Computed values

r2SCAN predicts that an interstitial Ag atom in borosilicate glass with a B:Si ratio of 4:15 (charge state q = 0, lowest-energy site per supercell, averaged over supercells) (remark: not checked against measurements; the glass is a bond-switching model) has an E_sol (ref. bulk Ag) of 2.62 eV and a solution energy relative to a free silver atom of -0.25 eV.
transition-state theory on HSE06-D3(BJ)//r2SCAN+rVV10 gives the reaction Ga(CH3)3(g) → Ga(CH3)2* + CH3* (dissociative adsorption; Ga(CH3)2 goes to the As atom and CH3 to the In atom) at a threefold atom at the trench's edge and the dimer atom that it bears (bare In and bare As) on clean InAs(001)-(2×4)β2 (cell cross-section 2.96 nm² parallel to the surface) (remark: r2SCAN+rVV10 missed its lab check on barriers) a log10 of the number of barrier crossings per second per free site from the gas at 1 Torr, 700 °C of 4.0.
LC-ωPBE-D3(BJ)/SMD//B3LYP-D4 gives Si-H bond breaking by aqueous OH⁻ etchant on silicon (Si(SiH3)3-H cluster model) (1 further explicit water, etchant at 1 M, a competing associative pathway, the lowest found being a different one) (remark: this method missed its lab check; with so few waters the barrier may be far off) an activation free energy at 25 °C (largest rise from the reactants or any earlier minimum) of 62.7 kJ mol⁻¹.
r2SCAN+rVV10//rev-vdW-DF2 gives the reaction HCO* → CO* + H* on Al-terminated D023-ZrAl3(110) (remark: the same calculation in rev-vdW-DF2 missed its lab check; the barrier may be too low, as DFT didn't follow the whole path) a transition-state energy relative to the adsorbed reactant of 1.19 eV.
HSE06+D3(BJ)//r2SCAN+rVV10 predicts that Rh_6 on Si(111) terminated with 1 ML CH3, counted as one CH3 per top Si atom (putative global minimum, unreacted with the surface) (remark: the same calculation in r2SCAN+rVV10 missed its lab check; an atom lies within the surface; the lowest form lies wholly beneath the top layer; the flat form isn't level) has an E_b/n relative to isolated gas-phase atoms (positive = bound) of 5.31 eV and a fragmentation energy, N → 4 + 2 atoms, both fragments adsorbed of 1.53 eV.
HSE06 on r2SCAN+rVV10 geometries gives polar orthorhombic ZrO2 (space group Pca2₁) ((011)-oriented film at +1% biaxial strain, lowest unconstrained polarization-switching path found for 32 formula units) (remark: not checked against measurements; the saddle is unconfirmed) an activation barrier for ferroelectric switching of 16.1 meV per formula unit.
HSE06-D3(BJ)//r2SCAN+rVV10 gives a neutral Si atom on As's site in clean GaAs(001)-c(4×4)β surface (cell cross-section 1.28 nm² parallel to the surface) (remark: r2SCAN+rVV10 missed its lab check; its electronic state is in doubt) a segregation energy E(L1) − E(L8) of -1.24 eV, a segregation energy from the eighth atomic layer to the second atomic layer (a fourfold site next to two anions) (negative if favourable) of -0.92 eV, a segregation energy from the eighth atomic layer to the second atomic layer (a threefold site next to one anion) (negative if favourable) of -0.66 eV, an E_seg(8→4) (negative = favourable) of -0.19 eV and an E_seg(8→6) (negative = favourable) of 0.01 eV.
r2SCAN with HSE06 band edges predicts that the point defect Ta_Ga in ordered Ga0.875Al0.125As (F-43m) (alloy with ordered site occupancy, 4a crystallographic site with 4 adjacent arsenic atoms, 2.46 Å away on average) (remark: spin-orbit coupling matters here, and is left out; less sure for a partly filled d or f shell) has an E(+/0) - E_VBM of 0.60 eV and an E_CBM - E(+/0) of 0.88 eV.
optB88-vdW//rev-vdW-DF2 gives the reaction AlH3(N(CH3)3)* → AlH3* + N(CH3)3* on Mo(110) precovered with 5.3 I per nm² (1.12 nm² cell) (remark: the same calculation in rev-vdW-DF2 missed its lab check on clean surfaces' barriers; the layer rearranges into a higher form than its reference, and a lower one may exist; no saddle, and the path may rise further) a barrier along the proposed path, relative to the gas-phase reactant of -0.73 eV.
r2SCAN gives an O atom (bonded to 1 In, 1 Ga and 2 Zn at 1.96 to 2.12 Å) in amorphous In-Ga-Zn-O (In:Ga:Zn = 2:3:1) (non-defective cell, melt-quench realization 3) (remark: such values missed their lab check; a learned potential made the glass) a C_Q(¹⁷O) of -0.94 MHz and an asymmetry η_Q of the quadrupole coupling tensor of 0.59.
HSE06 gives the point defect Re_Zr in ordered Hf0.5Zr0.5O2 (P2_1) (ordered alloy, chemical potentials referenced to the elemental phases) (remark: a hybrid suits this metal reservoir poorly; not checked against measurements) a defect formation energy of the -1 charge state for E_F at the valence band edge of 12.09 eV, a defect formation energy of the -2 charge state for E_F at the valence band edge of 16.97 eV, a defect formation energy of the -3 charge state for E_F at the valence band edge of 21.86 eV and a defect formation energy of the -4 charge state for E_F at the valence band edge of 26.81 eV.
rev-vdW-DF2 predicts that an ordered monolayer of the amine C8H19N (R-NH2 → RNH2*, R = octyl) on bare hexagonal La2O3(0001) (4.99 molecules per nm², 2 per cell) (remark: this kind of calculation missed its lab check; such changes were mostly too negative) has a work function change upon coating (vacuum level shift, no band bending) of -1.42 eV.
HSE06 predicts that a vacancy of O in rutile TiO2 (P42/mnm) (charge 0, spin 1, about C1 symmetry, nucleus: O with 3 Ti at 1.75 to 2.03 Å, 7.2 Å from the atom with the most spin) has a ¹⁷O A-tensor eigenvalue of smallest magnitude of 0.68 MHz, a ¹⁷O principal hyperfine coupling constant (middle by magnitude) of 3.67 MHz, an oxygen-17 hyperfine interaction tensor eigenvalue farthest from zero of 4.91 MHz and a core correction A_1c to the ¹⁷O Fermi-contact hyperfine coupling of -0.69 MHz.
PBEsol on rescaled r2SCAN geometries gives a free-standing 3.22 nm thick (010) film of ZrSi2 (Cmcm) (21 atomic layers, both faces Si-terminated and cut 2.14 Å above the next Zr layer) (remark: not checked against measurements) an energy per atom relative to the bulk crystal at 0 K (excess atoms referenced to diamond-structure Si) of 0.121 eV/atom and a surface energy per nominal area at 0 K (excess atoms referenced to diamond-cubic Si) of 1.89 J m⁻².
TASK gives a regular O atom (as a self-trapping site) near the interface of amorphous HfO2 on amorphous InGaZn4O7 (3.6 Å into the amorphous HfO2 from interface 2, at a site bonded to 3 Hf) (remark: one site in one model; one charge is only metastable; the glass itself may hold the carrier; not converged with the cell's size; the same calculation in HSE06 missed its lab check) an E_t − E_v (+2/+1), a-InGaZn4O7 of -0.19 eV.
ωB97M-V/SMD//B3LYP-D4 with no outer waters gives the formation of [Co(C10H8N2)(H2O)4]²⁺ from [Co(H2O)6]²⁺ and C10H8N2 with release of 2 H2O in aqueous solution (ligand, in any protonation state: 2,2′-bipyridine) (remark: this method missed its lab check; the method's mean absolute error on like measurements is 9.3 log units) a base-10 logarithm of the binding constant K at 25 °C of 9.9 and a standard Gibbs free energy change for the reaction at 25 °C of -56.2 kJ mol⁻¹.
PBEsol ΔSCF on r2SCAN+rVV10 geometries predicts that a surface Al atom (bonded to 2 F and 2 O, and to F of the adsorbate; 1.0 Å below the adsorbate-free surface's top heavy atom) beside reacted F2 (split into 2 × F (on Al)) on amorphous Al2O3 with 7.2 F per nm² (coverage 0.90 per nm²) (remark: its lab check passed, but had no case like this; one small patch, and a learned potential made the glass; the surface is metastable, as it has a lower form; its calibration, in a metal, may not carry over; other products may be lower) has an Al 2p3/2 binding energy (referenced to the vacuum level of the adsorbate-free surface, calibrated to one measured line) of 81.22 eV.
ωB97X-D3(BJ) gives the gas-phase protolysis Ga(C2H5)F2 + HF → GaF3 + C2H6 a S(products) − S(reactants) at 298 K and 1 bar of -8.2 J/(mol K) and a ΔZPE_rxn of 6.2 kJ mol⁻¹.
RPBE//r2SCAN+rVV10 gives the reaction AlCl3(g) → AlCl2* + Cl* (dissociative adsorption; AlCl2 goes to the N atom and Cl to the Al atom) at two top atoms that face each other across a trough (bare Al and bare N) on pristine AlN(10-10) (calculated in a cell of 1.23 square nanometers) (remark: not checked against measurements) an initial-state adsorption energy ΔE_ads (negative if energetically favourable) of -2.83 eV and an E(product) − E(separated reactants) of -2.75 eV.
LDA gives Ca5Hf4O13 in the Ruddlesden-Popper structure (stress σ = 0) (remark: not checked against measurements) a reaction energy from 4 perovskite CaHfO3 and 1 rock-salt CaO of 281.7 meV per formula unit.
r2SCAN predicts that v_Ge-Hf_Ge in α-quartz germanium dioxide (global-minimum configuration found for each charge state) (remark: not checked against measurements) has a lowest eigenvalue of the elastic dipole tensor in charge state 0 (positive for lattice expansion) of -11.3 eV, an intermediate principal elastic dipole component, charge 0 (sign convention: positive = expansive) of -3.4 eV and a largest principal value of the elastic dipole tensor in charge state 0 (positive for lattice expansion) of 5.7 eV.
r2SCAN+rVV10//rev-vdW-DF2 gives CH3O* on Ir(111) with C5H5 preadsorbed at 1.9 nm⁻² (1.61 nm² of surface per periodic cell) (remark: the same calculation in rev-vdW-DF2 missed its lab check on clean surfaces; the layer has a lower arrangement that the search missed; the clean surface's cell may differ in width) an adsorption energy penalty vs. the clean surface (positive = weaker binding) of -0.02 eV.
HSE06 ΔSCF gives a Si atom (bonded to 4 N at 1.72 to 1.78 Å; 2.7 Å from the defect's centre; 3.8 Å into the amorphous Si3N4 from the interface) at an N vacancy (charge +1; 1.6 Å into the amorphous Si3N4 from the interface) in a stack of Si(001) with an overlayer of Si3N4 (remark: atoms' shifts narrowly missed their lab check; one small model of the interface; the frozen core made Si's shifts 12% too large in test molecules; includes this model's interface dipole) a Si 2p binding energy minus its mean over interior atoms of the silicon without the defect of 2.99 eV.
rev-vdW-DF2 gives the reaction Al(CH3)2Cl* → Al(CH3)Cl* + CH3* on Al/Co-terminated CoAl(110) precovered with 6.6 CO per nm² (0.91 nm² of surface per periodic cell) (remark: the saddle has no imaginary mode on a rigid slab; the layer rearranges into a higher form than its reference, and a lower one may exist) a length of the breaking Al-C bond in the transition state of 2.30 Å, a net atomic Bader charges summed over the adsorbate in the transition state of 0.17 e and a ZPE correction to E_a,fwd of 0.02 eV.